Simulation summary

Within DFT (r2SCAN), VErB₄ (space group Pbam) is found to have a permittivity at 633 nm (ε1) of 5.6 and a permittivity at 633 nm (ε2) of 18.